Computed values

Compound & System & Functional & Remark & Result \\
\hline
the reaction CH3C* → CH2C* + H* on Ru(0001) & - & r²SCAN+rVV10//rev-vdW-DF2 & the same calculation in rev-vdW-DF2 missed its lab check & intrinsic activation energy of the surface step, from the adsorbed reactant 0.42 eV \\
the reaction Mo((CH3)3CN)2(N(CH3)2)2(NH)* → Mo((CH3)3CN)2(N(CH3)2)(NH)* + N(CH3)2* on Mo/N-terminated β-Mo2N(001) & - & rev-vdW-DF2 & this method missed its lab check & intrinsic activation energy of the surface step, from the adsorbed reactant 0.42 eV \\
AlH3(N(CH3)3)* → AlH2(N(CH3)3)* + H* on Al/Rh-terminated RhAl(110) & - & RPBE//rev-vdW-DF2 & it probably has a faster way to split & intrinsic activation energy of the surface step, from the adsorbed reactant 0.07 eV; transition-state level on the energy profile, with the gas-phase reactant as zero -2.17 eV \\
the reaction CF3* → CF2* + F* on Rh(111) & - & optB88-vdW//rev-vdW-DF2 & the same calculation in rev-vdW-DF2 missed its lab check & intrinsic activation energy of the surface step, from the adsorbed reactant 0.34 eV \\
transfer of SiI from adsorbed cyclo[CH(SiI)CHCHCHCH] to the Si-terminated TiSi(210) surface (axes b < c < a) to leave adsorbed cyclopentadienyl & - & r²SCAN+rVV10//rev-vdW-DF2 & the same calculation in rev-vdW-DF2 missed its lab check; the saddle has no imaginary mode on a rigid slab; the saddle is mainly another motion than the bond's breaking & intrinsic activation energy of the surface step, from the adsorbed reactant 0.48 eV \\
the reaction Ti(HCl)(NH2)Cl3* → Ti(NH2)Cl3* + HCl* on N/Ti-terminated TiN(100) & - & rev-vdW-DF2 & this method missed its lab check; freeing the products takes more than this barrier; only an estimate, as no saddle converged; a reactant or product has no intact minimum & intrinsic activation energy of the surface step, from the adsorbed reactant 0.08 eV \\
the reaction Mo(N(CH3)2)* → Mo(CH3NCH2)* + H* on Mo(111) & - & optB88-vdW//rev-vdW-DF2 & the same calculation in rev-vdW-DF2 missed its lab check; the barrier may be too low, as DFT didn't follow the whole path & intrinsic activation energy of the surface step, from the adsorbed reactant 0.63 eV \\
the reaction Al(CH3)2Br* → Al(CH3)Br* + CH3* on Al-terminated γ-TiAl(110) & - & rev-vdW-DF2 & this method missed its lab check; the saddle has no imaginary mode on a rigid slab & intrinsic activation energy of the surface step, from the adsorbed reactant 0.00 eV; transition-state level on the energy profile, with the gas-phase reactant as zero -1.34 eV \\
SiCl3N(CH3)2(ads) → N(CH3)2(ads) + SiCl3(ads) on Mo5Si3(110) with Si termination & - & r²SCAN+rVV10//rev-vdW-DF2 & the same calculation in rev-vdW-DF2 missed its lab check; only an estimate, as no saddle converged; further bonds break past the saddle & intrinsic activation energy of the surface step, from the adsorbed reactant 0.57 eV; transition-state level on the energy profile, with the gas-phase reactant as zero -0.05 eV \\
CH2NH_ads → CHNH_ads + H_ads on silicon-terminated tetragonal WSi2(112) & - & rev-vdW-DF2 & this method missed its lab check & intrinsic activation energy of the surface step, from the adsorbed reactant 1.14 eV; transition-state level on the energy profile, with the gas-phase reactant as zero -0.70 eV \\
reaction Ti(N(CH3)2)2Cl* → Ti(N(CH3)2)2* + Cl* on Si-terminated C49-TiSi2(021) (axes a < c < b) & - & RPBE//rev-vdW-DF2 & - & intrinsic activation energy of the surface step, from the adsorbed reactant 0.34 eV \\
*CHOH → *COH + *H over Cu(111) & - & optB88-vdW//rev-vdW-DF2 & the same calculation in rev-vdW-DF2 missed its lab check & intrinsic activation energy of the surface step, from the adsorbed reactant 0.87 eV \\
*CH3C(N)NH2 → *CH3C(N)NH + *H over Co(0001) & - & r²SCAN+rVV10//rev-vdW-DF2 & the same calculation in rev-vdW-DF2 missed its lab check & intrinsic activation energy of the surface step, from the adsorbed reactant 1.09 eV \\
AlHCl(ads) → AlH(ads) + Cl(ads) on IrAl(110) with mixed Al/Ir termination & - & optB88-vdW//rev-vdW-DF2 & the same calculation in rev-vdW-DF2 missed its lab check; a bond is so stretched that an adsorbate may be little more than its pieces & intrinsic activation energy of the surface step, from the adsorbed reactant 1.03 eV \\
reaction Co(tmeda)Cl2* → Co(tmeda)Cl* + Cl* on Co/Si-terminated CoSi(100) & tmeda: tetramethylethylenediamine & rev-vdW-DF2 & this method missed its lab check; the top lies below the separated reactants or products & intrinsic activation energy of the surface step, from the adsorbed reactant 0.14 eV; transition-state level on the energy profile, with the gas-phase reactant as zero -3.58 eV \\
C2H6 dissociation (C2H6* → 2 CH3*) on the Si termination of PtSi(011) (b < a < c setting) & - & r²SCAN+rVV10//rev-vdW-DF2 & the same calculation in rev-vdW-DF2 missed its lab check & intrinsic activation energy of the surface step, from the adsorbed reactant 1.79 eV; transition-state level on the energy profile, with the gas-phase reactant as zero 1.53 eV \\
SiF3CH3(ads) → CH3(ads) + SiF3(ads) on NbSi2(10-12) with Si termination & - & r²SCAN+rVV10//rev-vdW-DF2 & the same calculation in rev-vdW-DF2 missed its lab check; the surface itself rearranges; a much lower path may exist; DFT didn't follow the whole path & intrinsic activation energy of the surface step, from the adsorbed reactant 1.10 eV; transition-state level on the energy profile, with the gas-phase reactant as zero 0.77 eV \\
AlH(CH3)2* dissociation into AlH(CH3)* and CH3* on the Al/Ni-terminated NiAl(110) surface & - & optB88-vdW//rev-vdW-DF2 & the same calculation in rev-vdW-DF2 missed its lab check & intrinsic activation energy of the surface step, from the adsorbed reactant 0.43 eV; transition-state level on the energy profile, with the gas-phase reactant as zero -1.29 eV \\
surface decomposition of SiBrCl* to SiBr* + Cl* on the Si termination of TaSi2(10-12) & - & r²SCAN+rVV10//rev-vdW-DF2 & the same calculation in rev-vdW-DF2 missed its lab check; the saddle is mainly another motion than the bond's breaking & intrinsic activation energy of the surface step, from the adsorbed reactant 0.28 eV \\
surface reaction PH2(a) → PH(a) + H(a) on the Si termination of hexagonal MoSi2(10-11) & - & optB88-vdW//rev-vdW-DF2 & the same calculation in rev-vdW-DF2 missed its lab check; the surface itself rearranges; the saddle is mainly another motion than the bond's breaking & intrinsic activation energy of the surface step, from the adsorbed reactant 0.78 eV \\
scission of a ring bond in cyclo[C(C)CCHCHCH]*, yielding CCHCHCHCC*, on Ir(111) & - & RPBE//rev-vdW-DF2 & - & intrinsic activation energy of the surface step, from the adsorbed reactant 0.80 eV \\
the reaction AlH2(N(CH3)3)* → AlH(N(CH3)3)* + H* on Al-terminated Al3Ti(110) & - & optB88-vdW//rev-vdW-DF2 & the same calculation in rev-vdW-DF2 missed its lab check & intrinsic activation energy of the surface step, from the adsorbed reactant 0.46 eV \\
HCHO(ads) → CH2(ads) + O(ads) on NiSi(111) with mixed Ni/Si termination & - & RPBE//rev-vdW-DF2 & - & intrinsic activation energy of the surface step, from the adsorbed reactant 0.86 eV; transition-state level on the energy profile, with the gas-phase reactant as zero -0.75 eV \\
CHCCHCHC* → CCHCHC* + CH* on Al-terminated θ-CuAl2(001) & - & r²SCAN+rVV10//rev-vdW-DF2 & the same calculation in rev-vdW-DF2 missed its lab check; the surface itself rearranges & intrinsic activation energy of the surface step, from the adsorbed reactant 1.67 eV \\
reaction CCHCHCHC* → CHCHCHC* + C* on Si-terminated ZrSi2(021) (axes c < a < b) & - & r²SCAN+rVV10//rev-vdW-DF2 & the same calculation in rev-vdW-DF2 missed its lab check & intrinsic activation energy of the surface step, from the adsorbed reactant 0.93 eV \\
C2(ads) → 2 C(ads) on Al3Ta(110) (Al termination) & - & RPBE//rev-vdW-DF2 & a much lower path may exist & intrinsic activation energy of the surface step, from the adsorbed reactant 2.37 eV \\
CH2CH(ads) → CH2C(ads) + H(ads) on CoAl(110) with mixed Al/Co termination & - & rev-vdW-DF2 & this method missed its lab check & intrinsic activation energy of the surface step, from the adsorbed reactant 0.37 eV \\
the reaction HN(CH3)2* → N(CH3)2* + H* on Si-terminated IrSi(011) (axes b < a < c) & - & RPBE//rev-vdW-DF2 & - & intrinsic activation energy of the surface step, from the adsorbed reactant 0.81 eV; transition-state level on the energy profile, with the gas-phase reactant as zero -0.09 eV \\
the reaction CH2C* → CH2* + C* on Al-terminated RuAl(100) & - & rev-vdW-DF2 & this method missed its lab check & intrinsic activation energy of the surface step, from the adsorbed reactant 1.67 eV \\
reaction Ta(HN(CH3)2)(N(CH3)2)2N* → Ta(N(CH3)2)2N* + HN(CH3)2* on N-terminated ε-TaN(10-11) & - & RPBE//rev-vdW-DF2 & - & intrinsic activation energy of the surface step, from the adsorbed reactant 0.41 eV \\
reaction Sc(Me-amd)* → Sc(CH3NC(CH3)NCH2)* + H* on Al/Sc-terminated Al3Sc(111) & Me-amd: N,N'-dimethylacetamidinate & rev-vdW-DF2 & this method missed its lab check & intrinsic activation energy of the surface step, from the adsorbed reactant 0.98 eV \\
surface decomposition of CH3CH(O)CHN(CH2)CH2* to CH3CHCHN(CH2)CH2* + O* on the Si termination of NiSi2(111) & - & optB88-vdW//rev-vdW-DF2 & the same calculation in rev-vdW-DF2 missed its lab check & intrinsic activation energy of the surface step, from the adsorbed reactant 1.04 eV \\